{"formula": "3C-carborundum", "case": "vanadium atom occupying a C lattice site, charge +3, V relaxed off the site, like an interstitial beside a vacancy, no free-carrier scattering, 1e20 defects/cm³", "xc": "r2SCAN + T-matrix and Boltzmann transport", "remark": "this method missed its lab check on dopants that give free carriers; the defect's scattering is probably a little low; may not be converged in the phonon mesh", "lattice thermal conductivity at room temperature with defect scattering from force-constant changes only [W/(m·K)]": 192}